First-principles data

## metathesis reaction Ga(CH3)3 + Al(CH3)2Cl → Ga(CH3)2Cl + Al(CH3)3 in the gas phase
CCSD(T)//ωB97X-D3(BJ) results
remark: not checked against measurements
reaction enthalpy at 298 K: 26.5 kJ/mol